According to HSE06 on r²SCAN geometries, an O atom (bonded to 2 In and 2 Zn; 3.71 Å from the defect) at interstitial H (charge -1; as a hydroxyl; nearest metals Zn at 2.7 Å, In at 2.8 Å, Ga at 2.8 Å, In at 3.0 Å and Zn at 3.1 Å) in InGaZnO4 in a low-density amorphous state at 5.24 g/cm³ (remark: such values missed their lab check; a learned potential made the glass; metals trap two of the electrons, and in HSE06 such forms are almost never as stable as charge +1; includes a lasting rearrangement of the glass) has a quadrupole coupling C_Q of ¹⁷O of 2.35 MHz.
According to r²SCAN+rVV10, the reaction Ni* + 2 Cl* + 2 CO(g) → Ni vacancy + NiCl2(CO)2(g) at a top Ni atom (originally bonded to 5 Cl) on NiCl2(10-14) slab (1.44 nm² cell) (remark: not checked against measurements) has an overall reaction energy per atom removed of 1.39 eV.
According to DFT (r2SCAN), interstitial O2 in amorphous Ga-Zn-O (Ga:Zn = 1:2) (charge 0, as a triplet O2 molecule, with O bonded to no metal, and O bonded to no metal) (remark: a learned potential made the glass) has a O-O bond length of 1.207 Å, a highest harmonic wavenumber of the defect's atoms, with the host held of 1587 cm-1 and a mean Bader charge of that O of -0.03 e.
At the DFT (r2SCAN) level, an O atom (bonded to 3 Ga; 3.38 Å from the defect) at interstitial H (charge +1; as a hydroxyl; nearest metals In at 2.5 Å, Ga at 2.5 Å, In at 2.6 Å, Ga at 3.0 Å and Ga at 3.0 Å) in amorphous In-Ga-Zn oxide (In:Ga:Zn = 1:2:1) (remark: such values missed their lab check; a learned potential made the glass; includes a lasting rearrangement of the glass) shows a quadrupole coupling C_Q of ¹⁷O of 5.24 MHz and a field-gradient asymmetry η of 0.27.
At the hybrid DFT (HSE06) level, germanium substituting for hafnium in ZrHfO4 (space group Pc, no. 7) (polar orthorhombic phase, Hf and Zr in alternate (001) planes, charge -1, spin 1/2, about C1 symmetry, nucleus: Hf with 7 O at 2.07 to 2.26 Å, 3.49 Å from the atom with the most spin) (remark: this charge is never the stable one; the isotropic part lacks core polarization) shows a principal ¹⁷⁷Hf hyperfine value (smallest in size) of 6.29 MHz, a principal ¹⁷⁷Hf hyperfine value (middle in size) of 6.74 MHz and a principal ¹⁷⁷Hf hyperfine value (largest in size) of 9.31 MHz.
At the r²SCAN+rVV10 level, Sc-doped wurtzite GaN with Sc on 50% of cation sites, confined to alternate (0001) planes (stress-free, Ga24Sc24N48 cell) shows a mean Born effective charge of Sc (perpendicular to c) of 3.17 e, a mean Born effective charge of Sc (along c) of 3.24 e, a mean Born effective charge of Ga (perpendicular to c) of 2.79 e, a mean Born effective charge of Ga (along c) of 2.81 e, a mean Born effective charge of N (perpendicular to c) of -2.98 e and a mean Born effective charge of N (along c) of -3.02 e.
At the B2GP-PLYP-D3(BJ)//ωB97X-D3(BJ) level, the gas-phase ion-pair formation e⁻ + SnH2(CF3) → SnH2⁺ (as loosely held pieces) + CF3⁻ + e⁻ (remark: not checked against measurements) shows a thermochemical threshold energy at 0 K of 7.56 eV.
At the DD-r²SCAN level, Pd on Zr's site in monoclinic ZrO2 (space group P21/c) (in its lowest form at each charge) (remark: not checked against measurements) shows a lowest principal value of the elastic dipole (positive if it expands the crystal) (charge -2, Fermi level at the valence band top) of -1.0 eV, a middle principal value of the elastic dipole (positive if it expands the crystal) (charge -2, Fermi level at the valence band top) of 7.7 eV and a highest principal value of the elastic dipole (positive if it expands the crystal) (charge -2, Fermi level at the valence band top) of 12.4 eV.
According to PBEsol ΔSCF on r²SCAN+rVV10 geometries, a C atom (bonded to H, 2 C and Co, and to Ti of the surface; C-C 1.43 Å, C-Co 2.16 Å, C-surface Ti 2.33 Å) of intact adsorbed CoCp2 on bare C54-TiSi2(001) (coverage 0.64 per nm²) (remark: not checked against measurements; the thin slab distorts; the surface is metastable, as it has a lower form; partly dissociated, with a bond stretched by over 18%) has a core-level C 1s binding-energy shift (relative to C bonded to 4 H in gaseous CH4, after adding the adsorbate-free surface's work function) of -2.30 eV.
At the harmonic transition-state theory on r²SCAN+rVV10//rev-vdW-DF2 level, NO* + * → N* + O* on Al-terminated Al3Ta(110), with * a surface site (remark: the same calculation in rev-vdW-DF2 missed its lab check on barriers) shows a log10 of the forward rate constant in s⁻¹ (200 °C) of 9.7, a log10 of the forward rate constant in s⁻¹ (300 °C) of 10.3, a log10 of the forward rate constant in s⁻¹ (400 °C) of 10.7 and a log10 of the backward rate constant in s⁻¹ (300 °C, per site at unit coverages) of -19.3.
At the PBEsol (partly with r²SCAN force constants) + T-matrix and Boltzmann transport level, copper substituting for gallium in GaAs (charge -2, no free-carrier scattering) (remark: the same calculation in r2SCAN missed its lab check on dopants that give free carriers; the defect's scattering is probably a little low; the change in the bonds probably reaches beyond the atoms calculated) shows a lattice thermal conductivity at 300 K (1e17 defects/cm³) of 35.9 W/(m K), a lattice thermal conductivity at 300 K (1e18 defects/cm³) of 35.9 W/(m K), a lattice thermal conductivity at 300 K (1e19 defects/cm³) of 35.1 W/(m K), a lattice thermal conductivity at 300 K (1e20 defects/cm³) of 30.2 W/(m K) and a lattice thermal conductivity at 300 K (1e21 defects/cm³) of 18.2 W/(m K).
At the PBE0-D3(BJ)//ωB97X-D3(BJ) level, the reactant complex of the gas-phase protolysis MoH2Cp2 + HCl → MoH2CpCl + CpH (singlet) (remark: not checked against measurements) shows an enthalpy at 298 K relative to the separated reactants of -37.9 kJ/mol.
According to DD-PBE0 on HSE06 geometries, Ti on Hf's site next to a vacancy of O in monoclinic HfO2 (space group P21/c) (charge -1, spin 1/2, on the O site with 3 Hf at a mean 2.08 Å, about C1 symmetry, nucleus: Hf with 7 O at 2.05 to 2.24 Å, 3.55 Å from the atom with the most spin) has a net spin on the atom (in its Voronoi cell) of 0.002 electrons.
At the DFT (r2SCAN) level, the CsCl-type NiAl(110)/6.9 N atoms per nm²/CsCl-type NiAl(110) junction (listed from the bottom up, close-packed rows parallel) (remark: an idealized interface; a lower structure may exist) shows a mean Bader charge of the interlayer's N atoms of -2.26 e, a shortest N-Al distance of 1.85 Å and a shortest N-Ni distance of 1.89 Å.
According to hybrid DFT (HSE06), a normal near-interfacial Si-Si bond (H added) in SiO2-on-Si(001) model 2 (1.9 Å into the Si from interface 1) (remark: one site in one model) has a net spin moment (charge state +1) of 0.00 μB, a length of the H atom's shortest bond, to Si (charge state +1) of 1.63 Å and an intrinsic atomic orbital (IAO) charge of the H atom (charge state +1) of -0.19 e.
According to optB88-vdW//r²SCAN+rVV10, tetrakis(dimethylamido)hafnium adsorbed on a full inhibitor layer of HCOOH (bound by HCOOH + OH* → CHO2* + H2O; 4.1 per nm²), less one molecule per cell, on amorphous SiO2 with 4.1 OH per nm² (1.45 nm² cell) (remark: not checked against measurements; one patch of a glass that a learned potential made; the slab has a lower form) has a molecular adsorption energy (negative if bound) of -1.23 eV.